DFT results

CoRu3 in P-6m2
functional: r2SCAN meta-GGA
remark: the magnetic order is undecided
net magnetic moment μ: 0.00 μB/atom

BaAu3GaS4 in Pna21
functional: r2SCAN meta-GGA
net magnetic moment μ: 0.00 μB/atom

CoPd5Si2 in No. 11
functional: r2SCAN meta-GGA
remark: the magnetic order is undecided
net magnetic moment μ: 0.22 μB/atom

MoAlCN in No. 186
functional: r2SCAN meta-GGA
net magnetic moment μ: 0.00 μB/atom

Ru2TeO6 in No. 136
functional: HSE06 hybrid DFT
net magnetic moment μ: 0.00 μB/atom

double perovskite Ca2NiWO6
functional: r2SCAN+U
net magnetic moment μ: 0.00 μB/atom

ScAl35N36 in P3m1
functional: r2SCAN meta-GGA
net magnetic moment μ: 0.00 μB/atom

FeNi7 in No. 187
functional: r2SCAN meta-GGA
net magnetic moment μ: 1.02 μB/atom